First-principles data

r2SCAN+rVV10 gives orthorhombic Bi2Cs4Zn (C2221, no. 20) an energy above the convex hull of 0.0 meV/atom, a cohesion energy of 1.94 eV/atom, a ρ of 4.93 g/cc and a heat of formation with spin-orbit effects included of -0.518 eV/atom.